Sr2Ag3In [Cm, no. 8] by PBEsol -> D_calc 6.66 g/cm^3, formation energy ΔEcp relative to the most competing phases 23 meV/atom, electronic DOS g(EF) 0.63 per eV per atom
NbPd6Al [P4/mmm, no. 123], (113) slab by r2SCAN -> work function Φ 4.68 eV